Calculated properties

formula  space group  case  theory  remark  result
half-Heusler TiNiGe  F-43m  +1.6% uniaxial strain along [111]  DFT (LDA)  -  hole mass (harmonic mean over directions) 0.875 m_e; energy relative to the unstrained cell 2.604 meV/atom; uniaxial stress, positive in tension 4.087 GPa
CSe$_{2}$  Pbcn  -  r²SCAN+rVV10  -  hole mass (harmonic mean over directions) 0.985 m_e
V$_{2}$OH$_{2}$F$_{2}$  C2/c  +2.4% shear strain between [010] and [001]  DFT (PBEsol)  doubtful  hole mass (harmonic mean over directions) 5.223 m_e
Li2SnBr6  P-31m  -  r²SCAN+D3(BJ)  doubtful  hole mass (harmonic mean over directions) 1.083 m_e
C26H10F2N4S2  P-1  -  r²SCAN+D3(BJ)  doubtful: the cell isn't fully relaxed  hole mass (harmonic mean over directions) 2.025 m_e
ordered Sb$_{2}$Se$_{1.5}$Te$_{1.5}$  R$\bar{3}$m  -  mTASK  -  hole mass (harmonic mean over directions) 0.146 m_e
C$_{6}$H$_{16}$O$_{14}$  P$\bar{1}$  -1.5% biaxial strain in the (001) plane  rVV10  -  hole mass (harmonic mean over directions) 1.861 m_e
YSc2Al2N5  C2/m  +1% biaxial strain in the (001) plane, other dimensions held  DFT (r2SCAN)  -  hole mass (harmonic mean over directions) 0.479 m_e; energy relative to the unstrained cell 3.288 meV/atom; mean in-plane stress, positive in tension 5.035 GPa
Ba2SbTaO6  C2/m  -  DFT (PBEsol)  doubtful  hole mass (harmonic mean over directions) 0.340 m_e
ScCs$_{2}$I$_{5}$  P4/mmm  +0.75% uniaxial strain along [001]  LAK  doubtful  hole mass (harmonic mean over directions) 0.891 m_e
Cd4ZnO5  R3m  -  AK13  -  hole mass (harmonic mean over directions) 0.656 m_e; median energy of the optical transitions 6.041 eV
AgKMnTe2  I-4m2  -  DFT (r2SCAN)  -  hole mass (harmonic mean over directions) 0.568 m_e; largest spin moment on one atom 4.226 μB
BaSe  P6$_{3}$/mmc  -  SCAN  -  hole mass (harmonic mean over directions) 0.507 m_e
Hf2ZrTiO8  C2/m  -  GAM  -  hole mass (harmonic mean over directions) 2.360 m_e
TiPbO$_{3}$  Amm2  -  DFT (r2SCAN)  -  hole mass (harmonic mean over directions) 0.494 m_e
AgScSrTe$_{3}$  Cmcm  -  DFT (r2SCAN)  -  hole mass (harmonic mean over directions) 0.306 m_e; shear modulus (Hill average) 16.31 GPa; Young's modulus (Hill average) 43.25 GPa; energy relative to the P21/m structure 34.14 meV/atom; Poisson's ratio (Hill average) 0.326